DFT results

Within r2SCAN+rVV10, a 5-atom Re cluster on the bare ZrN(100) surface (lowest-energy 3D or upright configuration) is found to have a minimum Re-Re interatomic distance in the cluster of 2.47 angstrom, a minimum distance to surface N atoms of 2.05 angstrom, a cluster charge by Bader (QTAIM) partitioning of -1.20 e, a cluster-projected net spin moment, Hirshfeld scheme of 0.0 μB and an E_adh (vs. isolated cluster at its as-adsorbed geometry, positive if bound) of 14.45 eV.
Re_4/h-BN monolayer (lowest-energy 3D or upright configuration) was studied in r2SCAN+rVV10, where its minimum Re-Re interatomic distance in the cluster equals 2.22 angstrom, its minimum distance to surface N atoms equals 2.30 angstrom, its cluster charge by Bader (QTAIM) partitioning equals 0.11 e, its cluster-projected net spin moment, Hirshfeld scheme equals 1.9 μB and its E_adh (vs. isolated cluster at its as-adsorbed geometry, positive if bound) equals 1.36 eV.